Crystal & Symmetry & Case & Functional & Remark & Energy of formation [eV per atom] \\
\hline
Heusler Ru₂HfSn & Fm3̄m, #225 & on the r2SCAN structure & RPA & from white Sn & -0.73 \\
Ba₈Sn₄S₁₅ & Pca2₁, #29 & - & r2SCAN+D3 & - & -1.75 \\
half-Heusler TiNiSn & F-43m & - & PBE+D3 & - & -0.55 \\
Cs2ZnGe3S8 & P21/c & - & revPBE & it relaxed far from the starting structure & -0.72 \\